Calculated properties

Q: What does HSE06 give for GdPdSn [P-62m, no. 189]?
A: The density of states N(E) averaged over approximately EF ± 0.4 eV is 0.288 states/eV per atom, the spin polarization near the Fermi level is -0.95 % and the maximum spin magnetic moment on a single atom is 7.132 μ_B.

Q: What does PBEsol give for AgSn2TeSe3 [R-3m, no. 166]?
A: The density of states N(E) averaged over approximately EF ± 0.4 eV is 0.402 states/eV per atom.

Task: estimate the MS-PBEl result for Co_Fe in Hf2FeIn [P4/mmm, no. 123] (25% Co).
Answer: density of states N(E) averaged over approximately EF ± 0.4 eV 0.725 states/eV per atom, spin polarization near the Fermi level 15.92 % and maximum spin magnetic moment on a single atom 1.267 μ_B

Q: What does BEEF-vdW give for TaMoSi [Pnma]?
A: The density of states N(E) averaged over approximately EF ± 0.4 eV is 0.668 states/eV per atom.

Q: What does PBEsol give for a neutral Au-on-Ru antisite in Sc3Ru2Au [P4/mmm] (24-atom cell)?
A: The density of states N(E) averaged over approximately EF ± 0.4 eV is 0.457 states/eV per atom.

Task: estimate the r2SCAN result for Nb_Ti (site 2 of 3) in Ti5In6 [C2/m, no. 12] (1 in 15).
Answer: density of states N(E) averaged over approximately EF ± 0.4 eV 0.740 states/eV per atom

Q: What does HSE06 give for InAl2NAs2 [Cm, no. 8]?
A: The density of states N(E) averaged over approximately EF ± 0.4 eV is 0.032 states/eV per atom.

Task: estimate the r2SCAN result for Mn substituting for Sc in ScPtNiSn [F-43m] (1 in 8).
Answer: density of states N(E) averaged over approximately EF ± 0.4 eV 0.538 states/eV per atom, spin polarization near the Fermi level 0.32 %, total magnetization of the cell 4.383 μ_B and maximum spin magnetic moment on a single atom 3.777 μ_B

Task: estimate the MS-PBEl result for La6CoRhC8 [P-1, no. 2].
Answer: density of states N(E) averaged over approximately EF ± 0.4 eV 0.332 states/eV per atom

Task: estimate the LDA result for Se substituting for S (site 3 of 3) in Sc6GeS5 [C2/m] (1 in 20).
Answer: density of states N(E) averaged over approximately EF ± 0.4 eV 0.463 states/eV per atom

Q: What does BEEF-vdW give for neutral V_Pt (site 1 of 4) in Pt4Cu2Al9 [P3m1, no. 156] (45-atom cell)?
A: The density of states N(E) averaged over approximately EF ± 0.4 eV is 0.207 states/eV per atom.

Q: What does PBEsol give for Pt_Pd (site 6 of 7) in Pd13B2 [P-1, no. 2] (1 in 26)?
A: The density of states N(E) averaged over approximately EF ± 0.4 eV is 1.030 states/eV per atom.